Al2(Se2O5)(SeO3)2 (Pc) was studied in DFT-r2SCAN, where its minimum selenium–oxygen bond distance d$_{min}$ equals 1.66 angstrom and its minimum aluminum–oxygen bond distance d$_{min}$ equals 1.84 angstrom.

Within r²SCAN+rVV10, Tl2Bi2SnO6 (P-3) is found to have a minimum tin–oxygen bond distance d$_{min}$ of 2.09 angstrom, a minimum bismuth–oxygen bond distance d$_{min}$ of 2.27 angstrom and a minimum thallium–oxygen bond distance d$_{min}$ of 2.47 angstrom.